Calculated properties

lone Cu adatom at a square-microfaceted A step on Al(111) | r2SCAN+rVV10 | distance to the nearest Al atom (at the step's foot): 2.40 Å | magnitude of its Hirshfeld spin moment (at the step's foot): 0.00 μB
single W adatom on Ru(0001) covered by one pseudomorphic Al layer | r2SCAN+rVV10 (remark: functionals disagree on its spin; the added element's arrangement is assumed) | distance to the nearest Al atom (at the easiest hop's saddle): 2.42 Å | height above the clean surface's outermost atom (at the easiest hop's saddle): 1.88 Å | magnitude of its Hirshfeld spin moment (at the easiest hop's saddle): 2.51 μB